Relaxed structures from a DFT study of these cases:
- the reaction Ga(Me2amd)* + Cl* + H(Me2amd)(g) → Ga(Me2amd)2* + HCl(g) (Me2amd = N,N'-dimethylacetamidinate) at a top Ga atom (originally bonded to 3 N and 2 Cl) on GaN(0001), with three Cl for every four top Ga atoms
- a top Ga atom (originally bonded to 3 N and 2 Cl) carrying 1 Me2amd (the surface has 1 Cl fewer; Me2amd = N,N'-dimethylacetamidinate) on GaN(0001), with three Cl for every four top Ga atoms
- a top Ga atom (originally bonded to 3 N and 2 Cl) carrying 2 Me2amd (the surface has 2 Cl fewer; Me2amd = N,N'-dimethylacetamidinate) on GaN(0001), with three Cl for every four top Ga atoms

They can include metastable forms and reference structures, such as a clean host or a free molecule. Learned potentials proposed many of the starting structures, and made any amorphous part.

A slab (C8Cl7Ga48H27N52), relaxed in r2SCAN+rVV10 with the first 57 atoms held:
142
Lattice="11.0056 0 0 -5.5028 9.5311 0 0 0 32.5" pbc="T T F"
H 1.829 0.009 6
H -0.906 1.589 6
H 1.829 3.167 6
H 7.332 3.187 6
H 4.597 4.766 6
H 7.332 6.345 6
H 1.829 6.364 6
H -0.906 7.943 6
H 1.829 9.522 6
N 7.339 0.003 7.02
N 4.586 1.589 6.954
N 10.085 1.589 7.02
N 1.836 3.18 7.02
N 7.339 3.174 7.02
N -0.917 4.766 6.954
N 4.582 4.766 7.02
N -3.667 6.357 7.02
N 1.836 6.351 7.02
N -0.921 7.943 7.02
N 4.586 7.943 6.954
N -3.667 9.528 7.02
Ga 3.708 0.068 7.603
Ga 0.917 1.589 7.639
Ga 6.341 1.589 7.603
Ga 3.708 3.109 7.603
Ga -1.795 3.245 7.603
Ga 0.838 4.766 7.603
Ga 6.42 4.766 7.639
Ga -1.795 6.286 7.603
Ga 3.708 6.422 7.603
Ga 0.917 7.943 7.639
Ga 6.341 7.943 7.603
Ga 3.708 9.463 7.603
N 3.668 0 9.56
N 9.171 0 9.56
N 0.917 1.589 9.56
N 6.42 1.589 9.56
N -1.834 3.177 9.56
N 3.668 3.177 9.56
N 0.917 4.766 9.56
N 6.42 4.766 9.56
N -1.834 6.354 9.56
N 3.668 6.354 9.56
N -4.586 7.943 9.56
N 0.917 7.943 9.56
Ga 1.834 0 10.198
Ga 7.337 0 10.198
Ga -0.917 1.589 10.198
Ga 4.586 1.589 10.198
Ga 1.834 3.177 10.198
Ga 7.337 3.177 10.198
Ga -0.917 4.766 10.198
Ga 4.586 4.766 10.198
Ga -3.669 6.354 10.198
Ga 1.834 6.354 10.198
Ga -0.917 7.943 10.198
Ga 4.586 7.943 10.198
N 1.852 0.013 12.12
N 10.083 1.579 12.146
N 1.843 3.183 12.142
N 7.318 3.166 12.119
N -0.93 4.769 12.141
N 4.578 4.764 12.139
N -3.658 6.355 12.142
N 1.826 6.37 12.136
N 4.588 7.958 12.144
N 4.583 1.586 12.153
N -0.907 7.932 12.159
N 1.84 9.514 12.158
Ga 0.93 1.585 12.733
Ga 9.142 3.172 12.738
Ga 0.914 4.778 12.739
Ga 6.418 4.755 12.728
Ga 3.66 6.363 12.742
Ga -4.566 7.967 12.736
Ga 9.163 0.001 12.817
Ga -1.829 6.361 12.813
Ga 0.911 7.948 12.835
Ga 3.69 0.007 12.88
Ga 6.397 1.569 12.861
Ga 3.689 3.152 12.869
N 0.936 1.606 14.681
N 6.542 1.561 14.727
N 9.147 3.169 14.673
N 0.875 4.818 14.686
N 6.406 4.756 14.672
N 3.648 6.42 14.687
N -4.569 7.96 14.669
N -1.885 9.397 14.745
N 3.6 3.318 14.796
N -1.864 6.284 14.834
N 0.921 7.934 14.819
N 3.736 9.527 14.858
Ga 1.813 3.223 15.185
Ga 4.573 4.82 15.214
Ga 1.888 0.026 15.331
Ga -0.875 1.649 15.273
Ga 7.282 3.136 15.291
Ga -0.918 4.692 15.297
Ga 7.272 6.353 15.253
Ga 4.656 7.91 15.293
Ga 7.313 0.036 15.403
Ga 1.839 6.348 15.38
Ga -0.944 7.968 15.436
H 4.563 1.868 16.926
Cl 5.562 6.419 17.141
Cl -0.165 3.225 17.157
Cl 1.208 0.066 17.447
Cl 7.464 3.6 17.47
Cl 2.165 5.807 17.492
Cl -1.062 7.561 17.608
Cl 2.163 9.491 17.642
C 4.281 2.241 17.918
H 4.321 3.336 17.895
H 3.245 1.946 18.105
N 5.161 1.734 18.937
H -2.337 9.242 19.3
H 9.987 0.208 19.392
Ga 7.03 1.794 19.501
H -0.016 1.634 19.596
C 4.866 0.844 19.877
H 7.556 5.52 19.913
C 10.132 1.095 20.007
N 8.929 1.887 19.963
C 3.502 0.316 20.142
H -0.678 4.493 20.1
H 2.794 1.141 20.247
C 8.79 3.101 20.491
N 7.52 3.479 20.477
H 6.012 4.893 20.484
N 5.959 0.515 20.563
C 7.089 4.847 20.641
H 10.374 0.767 21.026
C -1.082 3.944 20.957
H -2.019 9.242 21.045
H 0.238 8.058 21.231
H -0.279 3.335 21.368
H 7.295 5.227 21.648
C 0.511 9.053 21.602
H -1.409 4.669 21.701
H 1.535 8.996 21.97
H -0.133 9.294 22.456

A slab (C8Cl7Ga48H27N52), relaxed in r2SCAN+rVV10 with the first 57 atoms held:
142
Lattice="11.0056 0 0 -5.5028 9.5311 0 0 0 32.5" pbc="T T F"
H 1.829 0.009 6
H -0.906 1.589 6
H 1.829 3.167 6
H 7.332 3.187 6
H 4.597 4.766 6
H 7.332 6.345 6
H 1.829 6.364 6
H -0.906 7.943 6
H 1.829 9.522 6
N 7.339 0.003 7.02
N 4.586 1.589 6.954
N 10.085 1.589 7.02
N 1.836 3.18 7.02
N 7.339 3.174 7.02
N -0.917 4.766 6.954
N 4.582 4.766 7.02
N -3.667 6.357 7.02
N 1.836 6.351 7.02
N -0.921 7.943 7.02
N 4.586 7.943 6.954
N -3.667 9.528 7.02
Ga 3.708 0.068 7.603
Ga 0.917 1.589 7.639
Ga 6.341 1.589 7.603
Ga 3.708 3.109 7.603
Ga -1.795 3.245 7.603
Ga 0.838 4.766 7.603
Ga 6.42 4.766 7.639
Ga -1.795 6.286 7.603
Ga 3.708 6.422 7.603
Ga 0.917 7.943 7.639
Ga 6.341 7.943 7.603
Ga 3.708 9.463 7.603
N 3.668 0 9.56
N 9.171 0 9.56
N 0.917 1.589 9.56
N 6.42 1.589 9.56
N -1.834 3.177 9.56
N 3.668 3.177 9.56
N 0.917 4.766 9.56
N 6.42 4.766 9.56
N -1.834 6.354 9.56
N 3.668 6.354 9.56
N -4.586 7.943 9.56
N 0.917 7.943 9.56
Ga 1.834 0 10.198
Ga 7.337 0 10.198
Ga -0.917 1.589 10.198
Ga 4.586 1.589 10.198
Ga 1.834 3.177 10.198
Ga 7.337 3.177 10.198
Ga -0.917 4.766 10.198
Ga 4.586 4.766 10.198
Ga -3.669 6.354 10.198
Ga 1.834 6.354 10.198
Ga -0.917 7.943 10.198
Ga 4.586 7.943 10.198
N 1.851 0.013 12.12
N 10.083 1.58 12.145
N 1.845 3.183 12.142
N 7.318 3.165 12.119
N -0.93 4.768 12.142
N 4.578 4.764 12.139
N -3.657 6.355 12.142
N 1.825 6.371 12.136
N 4.588 7.957 12.143
N 4.583 1.586 12.153
N -0.907 7.932 12.16
N 1.839 9.513 12.158
Ga 0.93 1.586 12.733
Ga 9.142 3.172 12.738
Ga 0.914 4.778 12.738
Ga 6.418 4.754 12.728
Ga 3.659 6.362 12.742
Ga -4.566 7.966 12.736
Ga 9.163 0 12.814
Ga -1.828 6.36 12.815
Ga 0.91 7.949 12.835
Ga 3.689 0.008 12.879
Ga 6.398 1.568 12.861
Ga 3.691 3.152 12.871
N 0.935 1.608 14.681
N 6.541 1.559 14.728
N 9.145 3.169 14.673
N 0.876 4.817 14.684
N 6.408 4.755 14.671
N 3.646 6.42 14.687
N -4.571 7.956 14.669
N -1.889 9.398 14.744
N 3.605 3.319 14.8
N -1.861 6.284 14.84
N 0.919 7.935 14.82
N 3.736 9.527 14.851
Ga 1.817 3.224 15.182
Ga 4.575 4.824 15.222
Ga 1.883 0.025 15.327
Ga -0.876 1.648 15.271
Ga 7.281 3.134 15.293
Ga -0.917 4.689 15.3
Ga 7.273 6.35 15.253
Ga 4.654 7.911 15.289
Ga 7.315 0.035 15.401
Ga 1.837 6.348 15.378
Ga -0.945 7.972 15.438
H 4.623 1.783 16.911
Cl 5.553 6.399 17.138
Cl -0.173 3.241 17.159
Cl 1.158 0.065 17.433
Cl 7.45 3.585 17.476
Cl 2.153 5.811 17.493
Cl -1.087 7.605 17.614
Cl 2.191 9.483 17.637
C 4.312 2.149 17.896
H 4.341 3.244 17.876
H 3.275 1.846 18.059
N 5.176 1.658 18.937
H 2.883 0.269 19.335
H 10.031 0.243 19.397
Ga 7.041 1.769 19.512
H 0.001 1.686 19.615
C 4.905 0.753 19.868
C 10.155 1.129 20.017
N 8.939 1.899 19.969
H 7.494 5.509 19.95
H -0.684 4.491 20.108
C 3.572 0.167 20.167
H -1.829 8.639 20.403
C 8.776 3.108 20.502
N 7.498 3.46 20.489
H 5.96 4.841 20.503
N 6.002 0.464 20.567
C 7.036 4.817 20.666
H 3.153 0.668 21.045
H 10.397 0.801 21.036
C -1.111 3.969 20.971
H 0.367 8.011 21.268
H -0.318 3.374 21.421
C 0.547 9.03 21.632
H -1.457 4.715 21.684
H 7.227 5.186 21.68
H 1.541 9.049 22.077
H -0.177 9.243 22.427

A slab (C8Cl7Ga48H27N52), relaxed in r2SCAN+rVV10 with the first 57 atoms held:
142
Lattice="11.0056 0 0 -5.5028 9.5311 0 0 0 32.5" pbc="T T F"
H 1.829 0.009 6
H -0.906 1.589 6
H 1.829 3.167 6
H 7.332 3.187 6
H 4.597 4.766 6
H 7.332 6.345 6
H 1.829 6.364 6
H -0.906 7.943 6
H 1.829 9.522 6
N 7.339 0.003 7.02
N 4.586 1.589 6.954
N 10.085 1.589 7.02
N 1.836 3.18 7.02
N 7.339 3.174 7.02
N -0.917 4.766 6.954
N 4.582 4.766 7.02
N -3.667 6.357 7.02
N 1.836 6.351 7.02
N -0.921 7.943 7.02
N 4.586 7.943 6.954
N -3.667 9.528 7.02
Ga 3.708 0.068 7.603
Ga 0.917 1.589 7.639
Ga 6.341 1.589 7.603
Ga 3.708 3.109 7.603
Ga -1.795 3.245 7.603
Ga 0.838 4.766 7.603
Ga 6.42 4.766 7.639
Ga -1.795 6.286 7.603
Ga 3.708 6.422 7.603
Ga 0.917 7.943 7.639
Ga 6.341 7.943 7.603
Ga 3.708 9.463 7.603
N 3.668 0 9.56
N 9.171 0 9.56
N 0.917 1.589 9.56
N 6.42 1.589 9.56
N -1.834 3.177 9.56
N 3.668 3.177 9.56
N 0.917 4.766 9.56
N 6.42 4.766 9.56
N -1.834 6.354 9.56
N 3.668 6.354 9.56
N -4.586 7.943 9.56
N 0.917 7.943 9.56
Ga 1.834 0 10.198
Ga 7.337 0 10.198
Ga -0.917 1.589 10.198
Ga 4.586 1.589 10.198
Ga 1.834 3.177 10.198
Ga 7.337 3.177 10.198
Ga -0.917 4.766 10.198
Ga 4.586 4.766 10.198
Ga -3.669 6.354 10.198
Ga 1.834 6.354 10.198
Ga -0.917 7.943 10.198
Ga 4.586 7.943 10.198
N 1.821 0.002 12.143
N 4.589 1.574 12.124
N 10.075 1.603 12.143
N 1.833 3.188 12.139
N 4.621 4.753 12.128
N 1.844 6.352 12.133
N -0.925 7.931 12.134
N 4.581 7.943 12.134
N 1.827 9.527 12.126
N 7.344 3.187 12.152
N -0.925 4.768 12.17
N -3.664 6.359 12.171
Ga 0.906 1.598 12.725
Ga 3.692 6.326 12.745
Ga 0.902 7.942 12.736
Ga 3.687 0.01 12.836
Ga 9.161 0.007 12.751
Ga 6.399 1.595 12.834
Ga 3.707 3.151 12.807
Ga 9.159 3.181 12.843
Ga 0.913 4.785 12.768
Ga 6.438 4.761 12.826
Ga -1.83 6.364 12.849
Ga 6.404 7.939 12.783
N 9.179 0.008 14.701
N 0.909 1.624 14.706
N 6.524 1.583 14.708
N 3.655 3.238 14.683
N 3.711 6.332 14.677
N 0.904 7.929 14.68
N -1.919 9.398 14.708
N -1.801 3.18 14.83
N 0.93 4.827 14.77
N 6.452 4.767 14.808
N -1.826 6.329 14.824
N 6.332 7.945 14.779
Ga 1.832 0.007 15.128
Ga 1.895 3.205 15.075
Ga 7.304 0.007 15.167
Ga 4.59 4.693 15.333
Ga 1.901 6.419 15.265
Ga 4.495 7.942 15.331
Ga 10.095 1.568 15.39
Ga 7.303 3.113 15.389
Ga -3.67 6.381 15.424
Ga -0.927 7.994 15.398
Ga -0.894 4.767 15.459
H 3.625 1.605 16.964
Cl 2.867 7.777 17.159
Cl -0.354 0.867 17.429
Cl 4.283 4.757 17.533
Cl -0.5 8.182 17.534
Cl 7.32 2.725 17.626
Cl -0.405 4.566 17.588
Cl -3.823 6.8 17.571
C 3.182 1.589 17.968
H 2.398 2.355 18.027
H 2.706 0.616 18.116
N 4.2 1.83 18.952
Ga 5.498 3.205 19.501
H -2.313 4.159 19.693
H -2.358 8.975 19.688
C 4.599 1.018 19.922
H -2.619 5.873 19.864
N 6.726 4.597 20.134
H 3.164 6.163 20.071
C 8.13 4.891 20.269
H 2.515 4.568 20.439
H 5.718 7.395 20.447
H -0.837 8.486 20.435
C -1.569 9.291 20.363
N 5.665 1.523 20.54
N 4.577 4.657 20.542
C 3.289 5.284 20.713
C 5.731 5.301 20.662
C 5.885 6.662 21.243
H -2.545 4.834 21.314
H -1.987 9.451 21.362
H 1.182 9.473 21.488
H 6.889 6.815 21.634
C 6.273 0.935 21.702
H 3.113 5.584 21.753
H 7.098 1.57 22.023
H 5.151 6.844 22.027
H 5.577 0.84 22.546

A slab (C8Cl7Ga48H27N52), relaxed in r2SCAN+rVV10 with the first 57 atoms held:
142
Lattice="11.0056 0 0 -5.5028 9.5311 0 0 0 32.5" pbc="T T F"
H 1.829 0.009 6
H -0.906 1.589 6
H 1.829 3.167 6
H 7.332 3.187 6
H 4.597 4.766 6
H 7.332 6.345 6
H 1.829 6.364 6
H -0.906 7.943 6
H 1.829 9.522 6
N 7.339 0.003 7.02
N 4.586 1.589 6.954
N 10.085 1.589 7.02
N 1.836 3.18 7.02
N 7.339 3.174 7.02
N -0.917 4.766 6.954
N 4.582 4.766 7.02
N -3.667 6.357 7.02
N 1.836 6.351 7.02
N -0.921 7.943 7.02
N 4.586 7.943 6.954
N -3.667 9.528 7.02
Ga 3.708 0.068 7.603
Ga 0.917 1.589 7.639
Ga 6.341 1.589 7.603
Ga 3.708 3.109 7.603
Ga -1.795 3.245 7.603
Ga 0.838 4.766 7.603
Ga 6.42 4.766 7.639
Ga -1.795 6.286 7.603
Ga 3.708 6.422 7.603
Ga 0.917 7.943 7.639
Ga 6.341 7.943 7.603
Ga 3.708 9.463 7.603
N 3.668 0 9.56
N 9.171 0 9.56
N 0.917 1.589 9.56
N 6.42 1.589 9.56
N -1.834 3.177 9.56
N 3.668 3.177 9.56
N 0.917 4.766 9.56
N 6.42 4.766 9.56
N -1.834 6.354 9.56
N 3.668 6.354 9.56
N -4.586 7.943 9.56
N 0.917 7.943 9.56
Ga 1.834 0 10.198
Ga 7.337 0 10.198
Ga -0.917 1.589 10.198
Ga 4.586 1.589 10.198
Ga 1.834 3.177 10.198
Ga 7.337 3.177 10.198
Ga -0.917 4.766 10.198
Ga 4.586 4.766 10.198
Ga -3.669 6.354 10.198
Ga 1.834 6.354 10.198
Ga -0.917 7.943 10.198
Ga 4.586 7.943 10.198
N 1.838 0.014 12.129
N 4.608 1.596 12.116
N 1.838 3.167 12.139
N -0.933 4.745 12.131
N 4.601 4.772 12.145
N 1.827 6.349 12.141
N 7.332 6.359 12.141
N -0.899 7.934 12.134
N 4.574 7.964 12.134
N 10.076 1.586 12.169
N 7.332 3.19 12.156
N 1.83 9.51 12.158
Ga 0.899 4.756 12.743
Ga -1.827 6.347 12.745
Ga 3.67 6.367 12.746
Ga -4.596 7.96 12.737
Ga 3.706 0.029 12.788
Ga 9.15 0.003 12.84
Ga 0.913 1.587 12.768
Ga 3.701 3.148 12.814
Ga 9.151 3.171 12.836
Ga 6.427 4.771 12.798
Ga 0.917 7.931 12.812
Ga 6.41 1.583 12.867
N 6.547 1.579 14.726
N 3.649 3.264 14.705
N 0.856 4.754 14.685
N -1.837 6.305 14.683
N 3.662 6.417 14.684
N 6.386 7.972 14.682
N -1.83 9.473 14.653
N 0.939 1.587 14.767
N -1.833 3.181 14.807
N 6.416 4.829 14.827
N 0.9 7.872 14.835
N 3.672 9.516 14.827
Ga 1.883 3.213 15.16
Ga 4.529 4.786 15.203
Ga -0.993 7.953 15.247
Ga -3.577 9.515 15.175
Ga 1.856 6.263 15.334
Ga -3.641 6.448 15.276
Ga 7.272 0.023 15.382
Ga -0.915 1.59 15.42
Ga 7.278 3.135 15.397
Ga -0.935 4.761 15.398
Ga 4.595 7.943 15.392
H 4.335 1.484 16.771
Cl 2.559 5.065 17.222
Cl -2.693 7.914 17.152
Cl -0.8 5.156 17.546
Cl 4.971 7.421 17.5
Cl -0.471 1.569 17.572
Cl 7.108 3.314 17.596
Cl 1.613 9.118 17.62
C 3.934 1.861 17.718
H 4.073 2.942 17.725
H 2.855 1.662 17.751
N 4.609 1.28 18.843
H 2.041 0.52 19.232
Ga 6.421 1.146 19.581
H 3.789 8.91 19.59
C 4.132 0.451 19.76
C 2.701 0.116 19.996
H -2.936 8.566 20.033
H 10.327 0.636 20.236
N 8.264 1.055 20.224
H 7.293 4.825 20.154
C 9.364 0.137 20.368
H 5.624 4.338 20.429
H -1.093 3.465 20.452
N -0.38 9.515 20.522
N 6.972 2.78 20.594
C 8.195 2.282 20.728
C 6.65 4.177 20.758
H 2.405 0.519 20.969
C -1.649 3.024 21.287
H 3.85 9.167 21.344
H -1.043 7.713 21.392
C -0.581 8.668 21.667
H -0.974 2.359 21.824
H 6.717 4.492 21.806
H -1.971 3.828 21.946
H 0.389 8.448 22.112
H -1.204 9.137 22.439

A slab (C8Cl7Ga48H27N52), relaxed in r2SCAN+rVV10 with the first 57 atoms held:
142
Lattice="11.0056 0 0 -5.5028 9.5311 0 0 0 32.5" pbc="T T F"
H 1.829 0.009 6
H -0.906 1.589 6
H 1.829 3.167 6
H 7.332 3.187 6
H 4.597 4.766 6
H 7.332 6.345 6
H 1.829 6.364 6
H -0.906 7.943 6
H 1.829 9.522 6
N 7.339 0.003 7.02
N 4.586 1.589 6.954
N 10.085 1.589 7.02
N 1.836 3.18 7.02
N 7.339 3.174 7.02
N -0.917 4.766 6.954
N 4.582 4.766 7.02
N -3.667 6.357 7.02
N 1.836 6.351 7.02
N -0.921 7.943 7.02
N 4.586 7.943 6.954
N -3.667 9.528 7.02
Ga 3.708 0.068 7.603
Ga 0.917 1.589 7.639
Ga 6.341 1.589 7.603
Ga 3.708 3.109 7.603
Ga -1.795 3.245 7.603
Ga 0.838 4.766 7.603
Ga 6.42 4.766 7.639
Ga -1.795 6.286 7.603
Ga 3.708 6.422 7.603
Ga 0.917 7.943 7.639
Ga 6.341 7.943 7.603
Ga 3.708 9.463 7.603
N 3.668 0 9.56
N 9.171 0 9.56
N 0.917 1.589 9.56
N 6.42 1.589 9.56
N -1.834 3.177 9.56
N 3.668 3.177 9.56
N 0.917 4.766 9.56
N 6.42 4.766 9.56
N -1.834 6.354 9.56
N 3.668 6.354 9.56
N -4.586 7.943 9.56
N 0.917 7.943 9.56
Ga 1.834 0 10.198
Ga 7.337 0 10.198
Ga -0.917 1.589 10.198
Ga 4.586 1.589 10.198
Ga 1.834 3.177 10.198
Ga 7.337 3.177 10.198
Ga -0.917 4.766 10.198
Ga 4.586 4.766 10.198
Ga -3.669 6.354 10.198
Ga 1.834 6.354 10.198
Ga -0.917 7.943 10.198
Ga 4.586 7.943 10.198
N 1.824 0.021 12.142
N 7.326 0.004 12.145
N 4.583 1.57 12.123
N 1.809 3.181 12.133
N 7.341 3.179 12.14
N 4.611 4.746 12.131
N 1.832 6.34 12.134
N -0.911 7.927 12.126
N 4.599 7.945 12.133
N -0.911 1.6 12.154
N -0.925 4.76 12.169
N -3.668 6.381 12.168
Ga 9.178 0.004 12.733
Ga 3.679 6.344 12.696
Ga 0.907 7.93 12.74
Ga 0.928 1.6 12.824
Ga 6.376 1.615 12.843
Ga 3.649 3.123 12.79
Ga 9.157 3.169 12.821
Ga 0.913 4.76 12.812
Ga 6.453 4.766 12.758
Ga -1.825 6.366 12.81
Ga -4.579 7.988 12.825
Ga -1.827 9.529 12.846
N 3.696 6.339 14.637
N 6.508 1.613 14.745
N 3.593 3.226 14.655
N 0.943 7.922 14.706
N -1.897 9.366 14.685
N 3.689 9.512 14.689
N 0.926 1.632 14.791
N 9.17 3.169 14.802
N 0.892 4.821 14.802
N 6.451 4.771 14.752
N -1.844 6.33 14.781
N 6.364 7.996 14.822
Ga 7.324 0.026 15.049
Ga 4.576 4.694 15.004
Ga -3.68 6.407 15.303
Ga 1.894 6.379 15.315
Ga 4.523 7.925 15.319
Ga 1.939 0.077 15.438
Ga -0.904 1.565 15.367
Ga 7.309 3.142 15.422
Ga 1.897 3.209 15.4
Ga -0.937 4.765 15.373
Ga -0.913 7.984 15.376
H 4.839 2.754 16.687
Cl 3.146 7.421 17.245
H 5.852 0.829 17.327
H 5.051 4.447 17.301
N 6.797 3.27 17.448
C 5.311 3.389 17.443
Cl 9.972 1.1 17.507
Cl 2.142 3.85 17.522
Cl 6.961 6.51 17.543
Cl -0.458 7.679 17.515
Cl 2.204 0.27 17.606
Cl -1.133 4.492 17.641
H 7.378 0.128 17.942
C 6.578 0.849 18.136
C 7.14 2.204 18.321
H 4.892 3.125 18.416
Ga 7.731 4.577 18.781
H 6.068 0.505 19.039
N 7.864 2.619 19.293
H 4.317 4.65 19.844
H 4.598 6.381 19.956
H -0.519 5.923 20.053
H 8.141 0.737 20.211
N 6.312 5.157 20.163
C 8.417 1.786 20.329
H 9.505 1.867 20.295
N -2.55 5.625 20.267
C 4.903 5.409 20.36
H -1.394 7.37 20.54
C -1.336 6.285 20.677
C 7.253 5.847 20.79
H 8.073 2.151 21.298
H 4.62 5.372 21.418
H -4.158 7.81 21.451
H -1.085 6.072 21.723
C 7.008 6.821 21.891
H 6.121 6.562 22.466
H -3.137 6.889 22.554

A slab (C8Cl7Ga48H27N52), relaxed in r2SCAN+rVV10 with the first 57 atoms held:
142
Lattice="11.0056 0 0 -5.5028 9.5311 0 0 0 32.5" pbc="T T F"
H 1.829 0.009 6
H -0.906 1.589 6
H 1.829 3.167 6
H 7.332 3.187 6
H 4.597 4.766 6
H 7.332 6.345 6
H 1.829 6.364 6
H -0.906 7.943 6
H 1.829 9.522 6
N 7.339 0.003 7.02
N 4.586 1.589 6.954
N 10.085 1.589 7.02
N 1.836 3.18 7.02
N 7.339 3.174 7.02
N -0.917 4.766 6.954
N 4.582 4.766 7.02
N -3.667 6.357 7.02
N 1.836 6.351 7.02
N -0.921 7.943 7.02
N 4.586 7.943 6.954
N -3.667 9.528 7.02
Ga 3.708 0.068 7.603
Ga 0.917 1.589 7.639
Ga 6.341 1.589 7.603
Ga 3.708 3.109 7.603
Ga -1.795 3.245 7.603
Ga 0.838 4.766 7.603
Ga 6.42 4.766 7.639
Ga -1.795 6.286 7.603
Ga 3.708 6.422 7.603
Ga 0.917 7.943 7.639
Ga 6.341 7.943 7.603
Ga 3.708 9.463 7.603
N 3.668 0 9.56
N 9.171 0 9.56
N 0.917 1.589 9.56
N 6.42 1.589 9.56
N -1.834 3.177 9.56
N 3.668 3.177 9.56
N 0.917 4.766 9.56
N 6.42 4.766 9.56
N -1.834 6.354 9.56
N 3.668 6.354 9.56
N -4.586 7.943 9.56
N 0.917 7.943 9.56
Ga 1.834 0 10.198
Ga 7.337 0 10.198
Ga -0.917 1.589 10.198
Ga 4.586 1.589 10.198
Ga 1.834 3.177 10.198
Ga 7.337 3.177 10.198
Ga -0.917 4.766 10.198
Ga 4.586 4.766 10.198
Ga -3.669 6.354 10.198
Ga 1.834 6.354 10.198
Ga -0.917 7.943 10.198
Ga 4.586 7.943 10.198
N 4.587 1.571 12.121
N 1.827 3.167 12.13
N 7.322 3.188 12.127
N -0.942 4.769 12.145
N 4.6 4.755 12.12
N 4.599 7.928 12.136
N 1.824 0.028 12.154
N 10.07 1.603 12.151
N -3.649 6.379 12.152
N 1.843 6.35 12.158
N -0.896 7.944 12.152
N 1.832 9.506 12.155
Ga 0.899 4.75 12.734
Ga 3.684 9.517 12.748
Ga 0.895 1.608 12.793
Ga 6.393 1.597 12.813
Ga 3.689 3.143 12.803
Ga 9.13 3.188 12.805
Ga 6.426 4.783 12.757
Ga 3.698 6.327 12.77
Ga -1.815 6.378 12.816
Ga 0.913 7.923 12.801
Ga -4.577 7.965 12.79
Ga 3.684 0.016 12.859
N 6.537 1.574 14.685
N 3.631 3.214 14.667
N 0.857 4.763 14.669
N 6.436 4.819 14.699
N 3.724 6.317 14.726
N -1.904 9.406 14.722
N 3.726 9.48 14.699
N 0.846 1.652 14.801
N 9.113 3.214 14.767
N -1.799 6.365 14.798
N 6.398 7.968 14.761
N 0.957 7.886 14.891
Ga 7.375 0.029 15.108
Ga 1.893 3.228 15.229
Ga 1.858 0.057 15.274
Ga 4.605 4.632 15.316
Ga 1.906 6.229 15.258
Ga -3.652 6.395 15.292
Ga 9.986 1.604 15.376
Ga 7.224 3.154 15.357
Ga -0.933 4.756 15.368
Ga 4.589 7.905 15.377
Ga -0.941 8.009 15.454
H 4.693 0.931 16.614
Cl 2.577 4.7 17.187
H 6.218 0.389 17.338
Cl 5.986 3.518 17.302
Cl 9.058 1.465 17.418
C 5.127 0.387 17.452
Cl 1.617 0.471 17.522
N -0.925 8.532 17.491
Cl -0.696 4.664 17.553
Cl -3.562 6.463 17.58
Cl 4.353 7.703 17.551
H 1.684 7.855 17.555
H 4.914 0.907 18.387
C 1.217 7.612 18.504
C -0.251 7.768 18.471
Ga -2.653 8.373 18.747
H 1.496 6.596 18.783
H 1.647 8.299 19.241
N -1.05 7.329 19.372
H 3.209 2.295 19.513
H 5.869 6.527 19.965
H -0.275 5.536 20.122
N 2.991 0.32 20.189
N -3.955 8.2 20.213
C 3.454 1.671 20.382
H 4.54 1.694 20.503
C -0.643 6.501 20.481
C 5.947 7.378 20.64
H 4.993 7.914 20.594
C -3.572 9.336 20.789
H -1.508 6.332 21.12
H 0.144 6.984 21.068
H 3.01 2.142 21.263
H 0.521 1.2 21.537
H 6.088 6.993 21.658
C 1.196 0.433 21.927
H -4.906 9.228 22.458
H 1.879 0.911 22.628
